Computed values

formula & symmetry & system & method & remark & ⟨σ∥⟩ (tension positive) [GPa] \\
\hline
Ga3AsSb2 & I-4m2 & +1.5% biaxial strain in the (001) plane & LDA & - & 1.364 \\
WMoTe4 & P-6m2 & +3% biaxial strain in the (0001) plane, other dimensions held & rev-vdW-DF2 & - & 4.200 \\
Ba2SrPbO & P4/mmm & +3.6% biaxial strain in the (001) plane, other dimensions held & PBEsol & - & 2.699 \\
hafnium titanate & P4/nbm & -2.4% biaxial strain in the (001) plane & PBEsol & - & -12.04 \\
Ge3Si3N8 & R3 & +2% biaxial strain in the (10-10) plane, other dimensions held & PBEsol & - & 10.41 \\
Sn2Ge5Si & P3m1 & -0.8% biaxial strain in the (0001) plane & PBEsol & - & -1.226 \\
SiGe5N8 & Pm & +2.4% biaxial strain in the (001) plane & PBEsol & - & 8.102 \\
rubidium tetrafluoroferrate(III) & P4/mmm & +3% biaxial strain in the (001) plane, other dimensions held & r2SCAN & - & 4.297 \\
thallium monotelluride & I4/mcm & +2% biaxial strain in the (100) plane, other dimensions held & PBE & - & 1.113 \\
Zn2HfSnO6 & R3 & -2% biaxial strain in the (0001) plane & PBEsol & doubtful & -6.853 \\
BaSrHf2O6 & P4/mmm & +2% biaxial strain in the (100) plane & PBEsol & - & 7.179 \\
Ge2BiSbTeSe4 & Cm & -3.6% biaxial strain in the (100) plane & PBE & - & -3.179 \\
NiCu5 & C2/m & +2% biaxial strain in the (001) plane & PBEsol & doubtful & 6.194 \\
TiF2Br2 & Cmmm & +2% biaxial strain in the (010) plane, other dimensions held & PBE+D3(BJ) & - & 2.683 \\
copper diselenite & C2/c & +1.5% biaxial strain in the (010) plane & r2SCAN+D3(BJ) & not the ground state & 0.639 \\
cadmium antimonide & Pbca & -1% biaxial strain in the (010) plane & PBE & - & -0.644 \\